First-principles data

ωB97X-D3(BJ) gives the homogeneous gas reaction in which CuCl oxidatively adds HBr to afford CuHBrCl (remark: a species has a lower, rearranged form; a species is a high-lying triplet, not what would really form) a partial charge on the product's copper atom (Hirshfeld scheme) of 0.44 e.